Calculated properties

Q: What does r²SCAN give for RbMnRuAs2 in I-4m2?
A: The net magnetization is 0.52 μ_B/atom.

Q: What does r²SCAN give for Ca3Cu7Si4 in C2/m?
A: The mean atomic volume is 16.4 Å^3/atom.